orthorhombic Ca-La-Ni-In compound CaLaNi4In2 [Pmm2, No. 25], neutral La monovacancy, 32 atoms per supercell, pure elements as reference by r²SCAN -> formation energy E_f 3.1 eV